Calculated properties

LAK with a full core hole on r²SCAN geometries gives an O atom (neighbours Ga at 1.90 Å (which has 5 O), Ga at 1.99 Å (4 O), In at 2.13 Å (6 O), In at 2.43 Å (6 O); 2.79 Å from the defect) at an O vacancy (charge +2; the missing O was bonded to 1 In and 2 Ga; nearest metals Ga at 2.3 Å, Ga at 2.4 Å, In at 2.4 Å, Ga at 3.1 Å and Ga at 3.1 Å) in amorphous ternary oxide containing indium and gallium in a mole ratio of 2 to 1 (1 eV smearing, energy calibration from the experimental ZnO peak position) (remark: such values missed their lab check; a learned potential made the glass; the structure isn't a minimum in HSE06; includes a lasting rearrangement of the glass) a photon energy at which the O K-edge absorption cross section first reaches 0.25 Mb of 531.24 eV, a centroid energy of the O K-edge absorption spectrum between 528 and 548 eV of 538.85 eV, a X-ray absorption peak energy Ep (O K edge, 1st of 4 peaks) of 532.4 eV, an O K-edge XAS peak position (peak 2 of 4) of 534.6 eV, an energy position of peak 3 of 4 in the O K-edge absorption spectrum of 540.6 eV and a 4th peak energy in O K-XANES (of 4 peaks) of 546.9 eV.
r²SCAN with a full core hole predicts that an O atom (of a hydroxyl; neighbours Ga at 2.11 Å (which has 6 O), In at 2.18 Å (6 O), In at 2.51 Å (6 O); H at 1.008 Å; 1.01 Å from the defect) at interstitial H (charge +1; as a hydroxyl; nearest metals Ga at 2.5 Å, In at 2.5 Å, In at 2.6 Å, Ga at 2.7 Å and In at 2.8 Å) in amorphous In-Ga-Zn-O (In:Ga:Zn = 4:2:3) (1 eV smearing, energy calibration from the experimental ZnO peak position) (remark: such values missed their lab check; a learned potential made the glass) has a photon energy at which the O K-edge absorption cross section first reaches 0.25 Mb of 532.97 eV, a centroid energy of the O K-edge absorption spectrum between 528 and 548 eV of 539.31 eV, a X-ray absorption peak energy Ep (O K edge, 1st of 2 peaks) of 535.2 eV and an O K-edge XAS peak position (peak 2 of 2) of 539.8 eV.
r²SCAN with a full core hole gives an O atom (of a hydroxyl; neighbours Ga at 1.90 Å (which has 4 O), Zn at 1.97 Å (4 O); H at 1.032 Å; 1.03 Å from the defect) at interstitial H (charge +1; as a hydroxyl; nearest metals Ga at 2.3 Å, Zn at 2.3 Å, Ga at 2.7 Å, Ga at 3.0 Å and Ga at 3.6 Å) in amorphous ternary oxide containing gallium and zinc in a mole ratio of 5 to 1 (1 eV smearing, energy calibration from the experimental ZnO peak position) (remark: such values missed their lab check; a learned potential made the glass) a photon energy at which the O K-edge absorption cross section first reaches 0.25 Mb of 533.43 eV, a centroid energy of the O K-edge absorption spectrum between 528 and 548 eV of 539.72 eV, a X-ray absorption peak energy Ep (O K edge, 1st of 3 peaks) of 535.3 eV, an O K-edge XAS peak position (peak 2 of 3) of 540.4 eV and an energy position of peak 3 of 3 in the O K-edge absorption spectrum of 546.2 eV.
r²SCAN with half a core hole predicts that an O atom (neighbours Ga at 1.75 Å (which has 3 O), Ga at 1.90 Å (4 O), Zn at 1.96 Å (4 O); 2.95 Å from the defect) at an O vacancy (charge +2; the missing O was bonded to 2 In and 1 Ga; nearest metals In at 2.4 Å, Ga at 2.5 Å, In at 2.6 Å, Ga at 3.2 Å and In at 3.4 Å) in low-density a-InGaZnO4 (ρ = 5.24 g/cm³) (1 eV smearing, energy calibration from the experimental ZnO peak position) (remark: such values missed their lab check; a learned potential made the glass) has a photon energy at which the O K-edge absorption cross section first reaches 0.25 Mb of 531.67 eV, a centroid energy of the O K-edge absorption spectrum between 528 and 548 eV of 539.12 eV, a X-ray absorption peak energy Ep (O K edge, 1st of 2 peaks) of 533.5 eV and an O K-edge XAS peak position (peak 2 of 2) of 538.8 eV.
r²SCAN with a full core hole gives an O atom (of a hydroxyl; neighbours Ga at 1.87 Å (which has 4 O), Ga at 2.22 Å (5 O); H at 0.969 Å; 0.97 Å from the defect) at interstitial H (charge +1; as a hydroxyl; nearest metals Ga at 2.4 Å, Ga at 2.7 Å, Ga at 3.1 Å, Ga at 3.3 Å and Ga at 3.3 Å) in am-Ga2O3 (1 eV smearing, energy calibration from the experimental ZnO peak position) (remark: such values missed their lab check; a learned potential made the glass) a photon energy at which the O K-edge absorption cross section first reaches 0.25 Mb of 533.24 eV, a centroid energy of the O K-edge absorption spectrum between 528 and 548 eV of 539.18 eV, a X-ray absorption peak energy Ep (O K edge, 1st of 4 peaks) of 535.4 eV, an O K-edge XAS peak position (peak 2 of 4) of 538.6 eV, an energy position of peak 3 of 4 in the O K-edge absorption spectrum of 540.5 eV and a 4th peak energy in O K-XANES (of 4 peaks) of 545.5 eV.
r²SCAN with a full core hole gives the mean spectrum of 8 random O atoms in amorphous In-Ga-Zn-O (In:Ga:Zn = 3:2:1) (quenched structure 3, no defects, broadening of 1 eV, energy axis shifted so the ZnO peak matches experiment) (remark: such values missed their lab check; a learned potential made the glass) a photon energy at which the O K-edge absorption cross section first reaches 0.25 Mb of 532.02 eV, a centroid energy of the O K-edge absorption spectrum between 528 and 548 eV of 538.55 eV and an E_peak of the O K-edge absorption (single peak) of 534.0 eV.
r²SCAN with half a core hole gives an O atom (of a hydroxyl; neighbours Ga at 1.84 Å (which has 4 O), Ga at 1.89 Å (5 O); H at 1.027 Å; 1.03 Å from the defect) at interstitial H (charge +1; as a hydroxyl; nearest metals Ga at 2.3 Å, Ga at 2.5 Å, In at 2.8 Å, Ga at 2.8 Å and In at 3.3 Å) in amorphous ternary oxide containing indium and gallium in a mole ratio of 1 to 5 (1 eV smearing, energy calibration from the experimental ZnO peak position) (remark: such values missed their lab check; a learned potential made the glass; includes a lasting rearrangement of the glass) a photon energy at which the O K-edge absorption cross section first reaches 0.25 Mb of 533.64 eV, a centroid energy of the O K-edge absorption spectrum between 528 and 548 eV of 540.76 eV and an E_peak of the O K-edge absorption (single peak) of 541.6 eV.
LAK with a full core hole on r²SCAN geometries predicts that an O atom (neighbours Ga at 1.80 Å (which has 4 O), Ga at 1.83 Å (4 O), Zn at 1.96 Å (4 O)) in amorphous ternary oxide containing gallium and zinc in a mole ratio of 1 to 2 (quenched structure 7, no defects, broadening of 1 eV, energy axis shifted so the ZnO peak matches experiment) (remark: such values missed their lab check; a learned potential made the glass) has a photon energy at which the O K-edge absorption cross section first reaches 0.25 Mb of 532.70 eV, a centroid energy of the O K-edge absorption spectrum between 528 and 548 eV of 538.77 eV, a X-ray absorption peak energy Ep (O K edge, 1st of 2 peaks) of 537.0 eV and an O K-edge XAS peak position (peak 2 of 2) of 542.9 eV.
LAK with a full core hole on r²SCAN geometries predicts that the O atom (of those within 4 Å) whose 1s level changes most at an O vacancy (charge +2) in amorphous In-Ga-Zn-O (In:Ga:Zn = 5:1:6) (remark: such values missed their lab check; a learned potential made the glass; some sites aren't minima in HSE06; some sites include a lasting rearrangement of the glass) has a mean O K-edge absorption onset over 28 sites (cross-section threshold 0.25 Mb, 1 eV broadening, calibrated to the measured ZnO peak) of 531.35 eV, an O K-edge onset (σ = 0.25 Mb, 1 eV broadening, calibrated to expt. ZnO peak, min. of 28 sites) of 530.26 eV, an O K-edge XANES onset energy (maximum across 28 sites, 0.25 Mb cross-section criterion, 1 eV broadening, energy scale aligned with the measured ZnO peak) of 532.18 eV, a standard deviation (1σ) of the O K-edge absorption onset over 28 sites of 0.50 eV, an O K-edge absorption onset averaged over the 3 sites bonded to 2 In and 1 Zn (0.25 Mb threshold, 1 eV broadening, calibrated to the measured ZnO peak) of 530.93 eV and a site-averaged O K-edge XANES onset energy (3 sites with 4 In nearest neighbors, 0.25 Mb cross-section criterion, 1 eV broadening, energy scale aligned with the measured ZnO peak) of 530.88 eV.
r²SCAN with half a core hole gives an O atom (of a hydroxyl; neighbours Zn at 2.01 Å (which has 4 O), Ga at 2.01 Å (5 O); H at 0.966 Å; 0.97 Å from the defect) at interstitial H (charge +1; as a hydroxyl; nearest metals Ga at 2.4 Å, Ga at 2.4 Å, Zn at 2.4 Å, Ga at 2.8 Å and Zn at 3.1 Å) in amorphous In-Ga-Zn oxide (In:Ga:Zn = 1:4:1) (1 eV broadening, energy scale calibrated to ZnO's measured peak) (remark: such values missed their lab check; a learned potential made the glass) a photon energy at which the O K-edge absorption cross section first reaches 0.25 Mb of 533.63 eV, a centroid energy of the O K-edge absorption spectrum between 528 and 548 eV of 540.17 eV, a X-ray absorption peak energy Ep (O K edge, 1st of 3 peaks) of 536.2 eV, an O K-edge XAS peak position (peak 2 of 3) of 538.5 eV and an energy position of peak 3 of 3 in the O K-edge absorption spectrum of 544.1 eV.
LAK with a full core hole on r²SCAN geometries gives an O atom (neighbours Zn at 1.95 Å (which has 4 O), Zn at 1.97 Å (4 O), Zn at 1.99 Å (4 O), Zn at 2.01 Å (4 O); 2.16 Å from the defect) at an O vacancy (charge +2; the missing O was bonded to 4 Zn; nearest metals Zn at 2.1 Å, Zn at 2.4 Å, Zn at 2.5 Å, Zn at 2.5 Å and Zn at 3.0 Å) in amorphous ternary oxide containing gallium and zinc in a mole ratio of 1 to 5 (1 eV smearing, energy calibration from the experimental ZnO peak position) (remark: such values missed their lab check; a learned potential made the glass) a photon energy at which the O K-edge absorption cross section first reaches 0.25 Mb of 531.92 eV, a centroid energy of the O K-edge absorption spectrum between 528 and 548 eV of 538.69 eV, a X-ray absorption peak energy Ep (O K edge, 1st of 3 peaks) of 533.9 eV, an O K-edge XAS peak position (peak 2 of 3) of 537.5 eV and an energy position of peak 3 of 3 in the O K-edge absorption spectrum of 547.3 eV.
LAK with a full core hole on r²SCAN geometries gives an O atom (neighbours In at 2.08 Å (which has 5 O), In at 2.10 Å (6 O), In at 2.13 Å (5 O); 2.38 Å from the defect) at an O vacancy (charge +2; the missing O was bonded to 3 In and 1 Ga; nearest metals In at 2.1 Å, Ga at 2.2 Å, In at 2.3 Å, In at 2.6 Å and Ga at 3.4 Å) in amorphous ternary oxide containing indium and gallium in a mole ratio of 1 to 1 (1 eV smearing, energy calibration from the experimental ZnO peak position) (remark: such values missed their lab check; a learned potential made the glass) a photon energy at which the O K-edge absorption cross section first reaches 0.25 Mb of 531.12 eV, a centroid energy of the O K-edge absorption spectrum between 528 and 548 eV of 538.79 eV, a X-ray absorption peak energy Ep (O K edge, 1st of 3 peaks) of 532.6 eV, an O K-edge XAS peak position (peak 2 of 3) of 539.7 eV and an energy position of peak 3 of 3 in the O K-edge absorption spectrum of 546.1 eV.
LAK with a full core hole on r²SCAN geometries predicts that an O atom (neighbours Ga at 1.82 Å (which has 4 O), Ga at 1.83 Å (4 O), Zn at 2.01 Å (5 O)) in amorphous Ga-Zn oxide (Ga:Zn = 2:1) (defect-free, quenched sample 7, 1 eV broadening, energy scale calibrated to ZnO's measured peak) (remark: such values missed their lab check; a learned potential made the glass) has a photon energy at which the O K-edge absorption cross section first reaches 0.25 Mb of 532.26 eV, a centroid energy of the O K-edge absorption spectrum between 528 and 548 eV of 538.76 eV, a X-ray absorption peak energy Ep (O K edge, 1st of 2 peaks) of 534.6 eV and an O K-edge XAS peak position (peak 2 of 2) of 544.9 eV.
LAK with a full core hole on r²SCAN geometries predicts that an O atom (neighbours Ga at 1.88 Å (which has 5 O), In at 2.11 Å (6 O), In at 2.14 Å (6 O), In at 2.43 Å (6 O)) in amorphous ternary oxide containing indium and gallium in a mole ratio of 1 to 2 (quenched structure 4, no defects, broadening of 1 eV, energy axis shifted so the ZnO peak matches experiment) (remark: such values missed their lab check; a learned potential made the glass) has a photon energy at which the O K-edge absorption cross section first reaches 0.25 Mb of 532.57 eV, a centroid energy of the O K-edge absorption spectrum between 528 and 548 eV of 538.50 eV, a X-ray absorption peak energy Ep (O K edge, 1st of 3 peaks) of 534.5 eV, an O K-edge XAS peak position (peak 2 of 3) of 540.2 eV and an energy position of peak 3 of 3 in the O K-edge absorption spectrum of 542.4 eV.
LAK with a full core hole on r²SCAN geometries gives an O atom (neighbours Zn at 1.94 Å (which has 4 O), Zn at 1.96 Å (4 O), In at 2.09 Å (6 O), In at 2.29 Å (5 O)) in amorphous In-Ga-Zn-O (In:Ga:Zn = 3:1:1) (quenched structure 6, no defects, broadening of 1 eV, energy axis shifted so the ZnO peak matches experiment) (remark: such values missed their lab check; a learned potential made the glass) a photon energy at which the O K-edge absorption cross section first reaches 0.25 Mb of 531.71 eV, a centroid energy of the O K-edge absorption spectrum between 528 and 548 eV of 538.55 eV, a X-ray absorption peak energy Ep (O K edge, 1st of 4 peaks) of 534.1 eV, an O K-edge XAS peak position (peak 2 of 4) of 537.8 eV, an energy position of peak 3 of 4 in the O K-edge absorption spectrum of 542.4 eV and a 4th peak energy in O K-XANES (of 4 peaks) of 545.0 eV.
r²SCAN with half a core hole predicts that an O atom (neighbours Zn at 1.93 Å (which has 4 O), Zn at 2.01 Å (3 O), Ga at 2.02 Å (4 O), Zn at 2.02 Å (4 O); 2.64 Å from the defect) at an O vacancy (charge 0; the missing O was bonded to 2 In, 1 Ga and 1 Zn; nearest metals In at 1.7 Å, Zn at 1.9 Å, Ga at 2.1 Å, In at 2.7 Å and Zn at 3.7 Å) in amorphous In-Ga-Zn-O (In:Ga:Zn = 2:1:3) (1 eV smearing, energy calibration from the experimental ZnO peak position) (remark: such values missed their lab check; a learned potential made the glass) has a photon energy at which the O K-edge absorption cross section first reaches 0.25 Mb of 531.12 eV, a centroid energy of the O K-edge absorption spectrum between 528 and 548 eV of 538.98 eV, a X-ray absorption peak energy Ep (O K edge, 1st of 2 peaks) of 536.4 eV and an O K-edge XAS peak position (peak 2 of 2) of 540.6 eV.
r²SCAN with a full core hole gives an O atom (neighbours Zn at 2.11 Å (which has 5 O), In at 2.15 Å (5 O), In at 2.19 Å (6 O), In at 2.25 Å (6 O)) in amorphous In-Zn oxide (In:Zn = 1:5) (defect-free, quenched sample 1, rearranged to a lower form, 1 eV broadening, energy scale calibrated to ZnO's measured peak) (remark: such values missed their lab check; a learned potential made the glass) a photon energy at which the O K-edge absorption cross section first reaches 0.25 Mb of 531.44 eV, a centroid energy of the O K-edge absorption spectrum between 528 and 548 eV of 538.14 eV, a X-ray absorption peak energy Ep (O K edge, 1st of 3 peaks) of 533.4 eV, an O K-edge XAS peak position (peak 2 of 3) of 537.7 eV and an energy position of peak 3 of 3 in the O K-edge absorption spectrum of 541.3 eV.
r²SCAN with half a core hole predicts that an O atom (neighbours Zn at 1.96 Å (which has 4 O), Zn at 2.00 Å (4 O), In at 2.13 Å (5 O), In at 2.19 Å (5 O)) in amorphous In-Ga-Zn-O (In:Ga:Zn = 1:1:4) (quenched structure 5, no defects, broadening of 1 eV, energy axis shifted so the ZnO peak matches experiment) (remark: such values missed their lab check; a learned potential made the glass) has a photon energy at which the O K-edge absorption cross section first reaches 0.25 Mb of 531.59 eV, a centroid energy of the O K-edge absorption spectrum between 528 and 548 eV of 538.73 eV, a X-ray absorption peak energy Ep (O K edge, 1st of 3 peaks) of 533.7 eV, an O K-edge XAS peak position (peak 2 of 3) of 538.5 eV and an energy position of peak 3 of 3 in the O K-edge absorption spectrum of 545.7 eV.
LAK with a full core hole on r²SCAN geometries gives an O atom (neighbours Ga at 1.83 Å (which has 4 O), Zn at 2.03 Å (5 O), In at 2.14 Å (5 O)) in amorphous In-Ga-Zn-O (In:Ga:Zn = 1:3:2) (quenched structure 6, no defects, broadening of 1 eV, energy axis shifted so the ZnO peak matches experiment) (remark: such values missed their lab check; a learned potential made the glass) a photon energy at which the O K-edge absorption cross section first reaches 0.25 Mb of 531.43 eV, a centroid energy of the O K-edge absorption spectrum between 528 and 548 eV of 538.22 eV, a X-ray absorption peak energy Ep (O K edge, 1st of 3 peaks) of 533.4 eV, an O K-edge XAS peak position (peak 2 of 3) of 536.7 eV and an energy position of peak 3 of 3 in the O K-edge absorption spectrum of 541.1 eV.
LAK with a full core hole on r²SCAN geometries predicts that an O atom (neighbours Zn at 1.91 Å (which has 4 O), In at 2.08 Å (6 O), In at 2.12 Å (5 O)) in amorphous ternary oxide containing indium and zinc in a mole ratio of 2 to 1 (quenched structure 1, no defects, broadening of 1 eV, energy axis shifted so the ZnO peak matches experiment) (remark: such values missed their lab check; a learned potential made the glass) has a photon energy at which the O K-edge absorption cross section first reaches 0.25 Mb of 531.44 eV, a centroid energy of the O K-edge absorption spectrum between 528 and 548 eV of 538.08 eV, a X-ray absorption peak energy Ep (O K edge, 1st of 3 peaks) of 534.1 eV, an O K-edge XAS peak position (peak 2 of 3) of 538.5 eV and an energy position of peak 3 of 3 in the O K-edge absorption spectrum of 543.7 eV.
r²SCAN with half a core hole predicts that an O atom (of a hydroxyl; neighbours Ga at 1.86 Å (which has 4 O), Zn at 1.97 Å (4 O); H at 1.018 Å; 1.02 Å from the defect) at interstitial H (charge +1; as a hydroxyl; nearest metals Ga at 2.2 Å, Zn at 2.3 Å, Zn at 2.3 Å, Zn at 2.7 Å and Zn at 2.8 Å) in amorphous In-Ga-Zn-O (In:Ga:Zn = 1:3:6) (1 eV smearing, energy calibration from the experimental ZnO peak position) (remark: such values missed their lab check; a learned potential made the glass; includes a lasting rearrangement of the glass) has a photon energy at which the O K-edge absorption cross section first reaches 0.25 Mb of 534.02 eV, a centroid energy of the O K-edge absorption spectrum between 528 and 548 eV of 540.44 eV, a X-ray absorption peak energy Ep (O K edge, 1st of 4 peaks) of 537.9 eV, an O K-edge XAS peak position (peak 2 of 4) of 540.2 eV, an energy position of peak 3 of 4 in the O K-edge absorption spectrum of 542.6 eV and a 4th peak energy in O K-XANES (of 4 peaks) of 546.8 eV.
r²SCAN with half a core hole gives an O atom (neighbours Ga at 1.84 Å (which has 4 O), In at 2.10 Å (5 O), In at 2.18 Å (6 O)) in amorphous In-Ga-Zn-O (In:Ga:Zn = 2:3:1) (quenched structure 8, no defects, broadening of 1 eV, energy axis shifted so the ZnO peak matches experiment) (remark: such values missed their lab check; a learned potential made the glass) a photon energy at which the O K-edge absorption cross section first reaches 0.25 Mb of 531.97 eV, a centroid energy of the O K-edge absorption spectrum between 528 and 548 eV of 538.93 eV, a X-ray absorption peak energy Ep (O K edge, 1st of 4 peaks) of 534.1 eV, an O K-edge XAS peak position (peak 2 of 4) of 537.9 eV, an energy position of peak 3 of 4 in the O K-edge absorption spectrum of 540.2 eV and a 4th peak energy in O K-XANES (of 4 peaks) of 545.2 eV.
LAK with a full core hole on r²SCAN geometries predicts that an O atom (neighbours Ga at 1.84 Å (which has 4 O), Ga at 1.92 Å (5 O), Zn at 1.97 Å (4 O)) in amorphous Ga-Zn oxide (Ga:Zn = 1:1) (defect-free, quenched sample 6, 1 eV broadening, energy scale calibrated to ZnO's measured peak) (remark: such values missed their lab check; a learned potential made the glass) has a photon energy at which the O K-edge absorption cross section first reaches 0.25 Mb of 532.40 eV, a centroid energy of the O K-edge absorption spectrum between 528 and 548 eV of 538.74 eV, a X-ray absorption peak energy Ep (O K edge, 1st of 3 peaks) of 534.7 eV, an O K-edge XAS peak position (peak 2 of 3) of 537.7 eV and an energy position of peak 3 of 3 in the O K-edge absorption spectrum of 543.9 eV.
r²SCAN with a full core hole predicts that an O atom (neighbours Ga at 1.82 Å (which has 4 O), Ga at 1.86 Å (4 O), Zn at 1.98 Å (4 O)) in amorphous In-Ga-Zn-O (In:Ga:Zn = 1:1:2) (quenched structure 8, no defects, broadening of 1 eV, energy axis shifted so the ZnO peak matches experiment) (remark: such values missed their lab check; a learned potential made the glass) has a photon energy at which the O K-edge absorption cross section first reaches 0.25 Mb of 532.78 eV, a centroid energy of the O K-edge absorption spectrum between 528 and 548 eV of 538.59 eV and an E_peak of the O K-edge absorption (single peak) of 535.4 eV.
r²SCAN with a full core hole gives an O atom (neighbours Zn at 2.01 Å (which has 4 O), Zn at 2.03 Å (5 O), In at 2.05 Å (4 O), In at 2.25 Å (4 O); 2.44 Å from the defect) at an O vacancy (charge 0; the missing O was bonded to 4 In; nearest metals In at 1.7 Å, In at 1.8 Å, In at 2.5 Å, Zn at 2.9 Å and In at 2.9 Å) in amorphous ternary oxide containing indium and zinc in a mole ratio of 1 to 2 (1 eV smearing, energy calibration from the experimental ZnO peak position) (remark: such values missed their lab check; a learned potential made the glass; includes a lasting rearrangement of the glass) a photon energy at which the O K-edge absorption cross section first reaches 0.25 Mb of 531.08 eV, a centroid energy of the O K-edge absorption spectrum between 528 and 548 eV of 538.62 eV, a X-ray absorption peak energy Ep (O K edge, 1st of 4 peaks) of 532.0 eV, an O K-edge XAS peak position (peak 2 of 4) of 534.5 eV, an energy position of peak 3 of 4 in the O K-edge absorption spectrum of 537.6 eV and a 4th peak energy in O K-XANES (of 4 peaks) of 541.6 eV.
LAK with a full core hole on r²SCAN geometries predicts that an O atom (neighbours Ga at 1.86 Å (which has 4 O), In at 2.10 Å (5 O), Zn at 2.12 Å (4 O), In at 2.53 Å (6 O)) in amorphous In-Ga-Zn-O (In:Ga:Zn = 2:1:1) (quenched structure 6, no defects, broadening of 1 eV, energy axis shifted so the ZnO peak matches experiment) (remark: such values missed their lab check; a learned potential made the glass) has a photon energy at which the O K-edge absorption cross section first reaches 0.25 Mb of 531.64 eV, a centroid energy of the O K-edge absorption spectrum between 528 and 548 eV of 538.63 eV, a X-ray absorption peak energy Ep (O K edge, 1st of 4 peaks) of 533.8 eV, an O K-edge XAS peak position (peak 2 of 4) of 535.8 eV, an energy position of peak 3 of 4 in the O K-edge absorption spectrum of 538.5 eV and a 4th peak energy in O K-XANES (of 4 peaks) of 543.5 eV.
LAK with a full core hole on r²SCAN geometries gives an O atom (neighbours In at 2.07 Å (which has 5 O), In at 2.08 Å (5 O), In at 2.17 Å (6 O); 2.62 Å from the defect) at an O vacancy (charge 0; the missing O was bonded to 3 In and 1 Zn; nearest metals In at 2.1 Å, In at 2.1 Å, Zn at 2.6 Å, In at 2.9 Å and Zn at 3.7 Å) in amorphous In-Ga-Zn oxide (In:Ga:Zn = 10:1:1) (1 eV broadening, energy scale calibrated to ZnO's measured peak) (remark: such values missed their lab check; a learned potential made the glass) a photon energy at which the O K-edge absorption cross section first reaches 0.25 Mb of 531.04 eV, a centroid energy of the O K-edge absorption spectrum between 528 and 548 eV of 538.16 eV, a X-ray absorption peak energy Ep (O K edge, 1st of 3 peaks) of 532.9 eV, an O K-edge XAS peak position (peak 2 of 3) of 538.3 eV and an energy position of peak 3 of 3 in the O K-edge absorption spectrum of 546.7 eV.
r²SCAN with half a core hole gives an O atom (of a hydroxyl; neighbours In at 2.10 Å (which has 5 O), In at 2.20 Å (6 O); H at 1.008 Å; 1.01 Å from the defect) at interstitial H (charge +1; as a hydroxyl; nearest metals Zn at 2.5 Å, In at 2.6 Å, In at 2.7 Å, Zn at 2.9 Å and In at 3.1 Å) in amorphous In-Ga-Zn-O (In:Ga:Zn = 2:1:2) (1 eV smearing, energy calibration from the experimental ZnO peak position) (remark: such values missed their lab check; a learned potential made the glass) a photon energy at which the O K-edge absorption cross section first reaches 0.25 Mb of 532.49 eV, a centroid energy of the O K-edge absorption spectrum between 528 and 548 eV of 539.88 eV, a X-ray absorption peak energy Ep (O K edge, 1st of 4 peaks) of 533.7 eV, an O K-edge XAS peak position (peak 2 of 4) of 538.1 eV, an energy position of peak 3 of 4 in the O K-edge absorption spectrum of 540.5 eV and a 4th peak energy in O K-XANES (of 4 peaks) of 543.7 eV.
r²SCAN with a full core hole predicts that an O atom (neighbours Zn at 1.91 Å (which has 3 O), In at 2.11 Å (6 O), Zn at 2.13 Å (4 O), Zn at 2.18 Å (4 O); 2.73 Å from the defect) at an O vacancy (charge +2; the missing O was bonded to 4 Zn; nearest metals Zn at 1.5 Å, Zn at 1.9 Å, Zn at 2.8 Å, Zn at 2.9 Å and Zn at 3.0 Å) in amorphous ternary oxide containing indium and zinc in a mole ratio of 1 to 3 (1 eV smearing, energy calibration from the experimental ZnO peak position) (remark: such values missed their lab check; a learned potential made the glass; includes a lasting rearrangement of the glass) has a photon energy at which the O K-edge absorption cross section first reaches 0.25 Mb of 531.79 eV, a centroid energy of the O K-edge absorption spectrum between 528 and 548 eV of 538.13 eV, a X-ray absorption peak energy Ep (O K edge, 1st of 2 peaks) of 534.2 eV and an O K-edge XAS peak position (peak 2 of 2) of 545.3 eV.